Simulation summary

crystal & system & functional & remark & result \\
\hline
amorphous SiO2 with 4.1 OH per nm² & reaction O-H* + RuCp2 → O-Ru(C5H5)* + CpH (RuCp2 = bis(cyclopentadienyl)ruthenium) at a full inhibitor layer of trimethoxy(propyl)silane (bound by Si(nPr)(OMe)3 + H* → SiC5H13O2* + CH4O; 2.8 per nm²), less one molecule per cell,, 1.45 nm² cell, gas at 10 Pa & transition-state theory on r2SCAN+rVV10 & not checked against measurements; one patch of a glass that a learned potential made; the slab has a lower form; with estimated vibrations & log10 of the net turnover frequency in s⁻¹ at 150 °C, neglecting competing reactions -22.0; log10 of the net turnover frequency in s⁻¹ at 250 °C, neglecting competing reactions -18.0; log10 of the net turnover frequency in s⁻¹ at 350 °C, neglecting competing reactions -15.2 \\
bare Ru(0001) & reaction [C6H6N]* + Ru(cymene)(chd) → [C6H6N]Ru(cymene)* + chd (Ru(cymene)(chd) = (1,3-cyclohexadiene)(p-cymene)ruthenium) at a full inhibitor layer of aniline (bound by aniline → C6H6N* + ½ H2; 1.9 per nm²), 1.57 nm² cell, gas at 10 Pa & transition-state theory on optB88-vdW//r2SCAN+rVV10 & not checked against measurements; a spectator ligand has slipped on or left its metal; from a constrained structure, not a true saddle; with estimated vibrations & log10 of the net turnover frequency in s⁻¹ at 150 °C, neglecting competing reactions -12.7; log10 of the net turnover frequency in s⁻¹ at 250 °C, neglecting competing reactions -10.7; log10 of the net turnover frequency in s⁻¹ at 350 °C, neglecting competing reactions -9.4 \\
amorphous HfO$_{2}$ with 6.7 OH per 100 Å² of surface & reaction O-H* + Hf(MeCp)2Me(OMe) → O-Hf(MeCp)2(OMe)* + CH4 (Hf(MeCp)2Me(OMe) = methoxo(methyl)bis(methylcyclopentadienyl)hafnium) at a full inhibitor layer of bis(dimethylamino)dimethylsilane (bound by SiMe2(NMe2)2 + H* → SiC4H12N* + C2H7N; 1.7 per nm²), less one molecule per cell,, lateral cell area 1.19 nm², under 10 Pa of gas & transition-state theory on ωB97M-V//r2SCAN+rVV10 & not checked against measurements; a spectator ligand has slipped on or left its metal; one patch of a glass that a learned potential made; with estimated vibrations & log10 of the net turnover frequency in s⁻¹ at 150 °C, neglecting competing reactions -11.7; log10 of the net turnover frequency in s⁻¹ at 250 °C, neglecting competing reactions -8.4; log10 of the net turnover frequency in s⁻¹ at 350 °C, neglecting competing reactions -7.8 \\
amorphous Si$_{3}$N$_{4}$ film surface with NH$_{2}$ and NH site densities of 4.3 and 4.3 nm⁻², respectively & reaction [C11H19O2]* + HfCl4 → Cl* + [C11H19O2]HfCl3 at a full inhibitor layer of 2,2,6,6-tetramethyl-3,5-heptanedione (enol) (bound by Hthd + NH2* → C11H19O2* + NH3; 1.7 per nm²), lateral cell area 1.16 nm², under 10 Pa of gas & transition-state theory on r2SCAN+rVV10 & not checked against measurements; from a constrained structure, not a true saddle; its edge-sharing tetrahedra may be unusually reactive; one patch of a glass that a learned potential made; the final products' energy is unknown; the slab has a lower form; with estimated vibrations & log10 of the net turnover frequency in s⁻¹ at 150 °C, neglecting competing reactions -33.9; log10 of the net turnover frequency in s⁻¹ at 250 °C, neglecting competing reactions -27.8; log10 of the net turnover frequency in s⁻¹ at 350 °C, neglecting competing reactions -23.6 \\
clean molybdenum (110) surface & reaction Hf(NMe2)4 → C8H23HfN4* + H* (by C-H scission; Hf(NMe2)4 = tetrakis(dimethylamido)hafnium) at a full inhibitor layer of acetylacetone (enol) (bound by Hacac → C5H7O2* + ½ H2; 3.3 per nm²), less one molecule per cell,, lateral cell area 1.54 nm², under 10 Pa of gas & transition-state theory on r2SCAN+rVV10 & not checked against measurements; assumes that the H is carried off; from a constrained structure, not a true saddle; with estimated vibrations & log10 of the net turnover frequency in s⁻¹ at 150 °C, neglecting competing reactions -4.7; log10 of the net turnover frequency in s⁻¹ at 250 °C, neglecting competing reactions -5.0; log10 of the net turnover frequency in s⁻¹ at 350 °C, neglecting competing reactions -5.2 \\
clean copper (111) surface & reaction SiMe3(NEt2) → SiMe3* + NEt2* (SiMe3(NEt2) = (diethylamino)trimethylsilane), lateral cell area 0.88 nm², under 10 Pa of gas & transition-state theory on rev-vdW-DF2//r2SCAN+rVV10 & this method missed its lab check on sticking probabilities; crowded by its periodic images; the product can fall back, so it assumes a further step that takes 1 s; with estimated vibrations & log10 of the net turnover frequency in s⁻¹ at 150 °C, neglecting competing reactions -16.0; log10 of the net turnover frequency in s⁻¹ at 250 °C, neglecting competing reactions -13.1; log10 of the net turnover frequency in s⁻¹ at 350 °C, neglecting competing reactions -12.1; log10 of the net turnover frequency in s⁻¹ at 450 °C, neglecting competing reactions -12.3 \\
clean tungsten (110) surface & reaction SiMe2Cl2 → SiC2H6* + Cl* + Cl* (in which further bonds part too; SiMe2Cl2 = dichlorodimethylsilane), lateral cell area 1.13 nm², under 10 Pa of gas & transition-state theory on optB88-vdW//r2SCAN+rVV10 & r2SCAN+rVV10 missed its lab check on sticking probabilities; other bonds change too & log10 of the net turnover frequency in s⁻¹ at 150 °C, neglecting competing reactions 2.7; log10 of the net turnover frequency in s⁻¹ at 250 °C, neglecting competing reactions 2.1; log10 of the net turnover frequency in s⁻¹ at 350 °C, neglecting competing reactions 1.8; log10 of the net turnover frequency in s⁻¹ at 450 °C, neglecting competing reactions 1.6 \\
amorphous Al$_{2}$O$_{3}$ with 7.2 OH per 100 Å² of surface & reaction O-[C2H5]* + MoCl5 → O-MoCl4* + [C2H5]Cl at a full inhibitor layer of iodoethane (bound by EtI + H* → C2H5* + HI; 4.5 per nm²), less one molecule per cell,, lateral cell area 1.11 nm², under 10 Pa of gas & transition-state theory on HSE06-D3(BJ)//r2SCAN+rVV10 & not checked against measurements; one patch of a glass that a learned potential made; the slab has a lower form; with estimated vibrations & log10 of the net turnover frequency in s⁻¹ at 250 °C, neglecting competing reactions -4.9; log10 of the net turnover frequency in s⁻¹ at 400 °C, neglecting competing reactions -4.0; log10 of the net turnover frequency in s⁻¹ at 550 °C, neglecting competing reactions -3.4 \\
hydroxylated monoclinic ZrO2(-111), with 4.5 bridging OH per nm² & reaction Ru(chd)(CO)3 → Ru(chd)(CO)2* + CO (Ru(chd)(CO)3 = tricarbonyl(1,3-cyclohexadiene)ruthenium), 1.33 nm² cell, gas at 10 Pa & transition-state theory on r2SCAN+rVV10 & this method missed its lab check on sticking probabilities & log10 of the net turnover frequency in s⁻¹ at 150 °C, neglecting competing reactions -7.6; log10 of the net turnover frequency in s⁻¹ at 250 °C, neglecting competing reactions -6.4; log10 of the net turnover frequency in s⁻¹ at 350 °C, neglecting competing reactions -5.7; log10 of the net turnover frequency in s⁻¹ at 450 °C, neglecting competing reactions -5.1 \\
amorphous TiO2 with 4.1 OH per nm² & reaction RuCp2 → Ru(C5H5)* + C5H5* (RuCp2 = bis(cyclopentadienyl)ruthenium), 1.46 nm² cell, gas at 10 Pa & transition-state theory on HSE06-D3(BJ)//r2SCAN+rVV10 & r2SCAN+rVV10 missed its lab check on sticking probabilities; a higher saddle may lie on the way; one patch of a glass that a learned potential made; the product can fall back, so it assumes a further step that takes 1 s; the product is barely a minimum; the saddle covers only part of the step; with estimated vibrations & log10 of the net turnover frequency in s⁻¹ at 150 °C, neglecting competing reactions -30.3; log10 of the net turnover frequency in s⁻¹ at 250 °C, neglecting competing reactions -26.2; log10 of the net turnover frequency in s⁻¹ at 350 °C, neglecting competing reactions -24.2; log10 of the net turnover frequency in s⁻¹ at 450 °C, neglecting competing reactions -22.8 \\
clean TiN(100) & reaction Ru(EtCp)(dmpd) → Ru(dmpd)* + EtCp* (Ru(EtCp)(dmpd) = (2,4-dimethylpentadienyl)(ethylcyclopentadienyl)ruthenium) at a full inhibitor layer of acetic acid (bound by AcOH → C2H3O2* + ½ H2; 5.6 per nm²), lateral cell area 1.78 nm², under 10 Pa of gas & transition-state theory on rev-vdW-DF2//r2SCAN+rVV10 & not checked against measurements; a surface atom is drawn up, over an unknown barrier; from a constrained structure, not a true saddle; its electronic state is in doubt; the final products' energy is unknown; with estimated vibrations & log10 of the net turnover frequency in s⁻¹ at 150 °C, neglecting competing reactions -78.0; log10 of the net turnover frequency in s⁻¹ at 250 °C, neglecting competing reactions -63.3; log10 of the net turnover frequency in s⁻¹ at 350 °C, neglecting competing reactions -53.3 \\
clean platinum (111) surface & reaction [C6H7N]* + Ru(tmm)(CO)3 → [C6H7N]Ru(tmm)(CO)2* + CO (Ru(tmm)(CO)3 = tricarbonyl(trimethylenemethane)ruthenium) at a full inhibitor layer of aniline (bound by aniline → aniline*; 1.8 per nm²), lateral cell area 1.67 nm², under 10 Pa of gas & transition-state theory on rev-vdW-DF2//r2SCAN+rVV10 & not checked against measurements; a spectator ligand has slipped on or left its metal; an unconfirmed saddle; the product can fall back, so it assumes a further step that takes 1 s; the separated products may be too high; with estimated vibrations & log10 of the net turnover frequency in s⁻¹ at 150 °C, neglecting competing reactions -1.5; log10 of the net turnover frequency in s⁻¹ at 250 °C, neglecting competing reactions -1.3; log10 of the net turnover frequency in s⁻¹ at 350 °C, neglecting competing reactions -2.2 \\
H-terminated Si(100)-(2×1), one H per surface dimer atom & reaction Si-H* + MoO2Cl2 → Si-MoO2Cl* + HCl at a full inhibitor layer of butylphosphonic acid (bound by BuPO3H2 + H* → PC4H10O3* + H2; 5.1 per nm²), lateral cell area 1.18 nm², under 10 Pa of gas & transition-state theory on rev-vdW-DF2//r2SCAN+rVV10 & not checked against measurements; from a constrained structure, not a true saddle; other bonds change too; the final products' energy is unknown; with estimated vibrations & log10 of the net turnover frequency in s⁻¹ at 250 °C, neglecting competing reactions -42.5; log10 of the net turnover frequency in s⁻¹ at 400 °C, neglecting competing reactions -32.9; log10 of the net turnover frequency in s⁻¹ at 550 °C, neglecting competing reactions -26.8 \\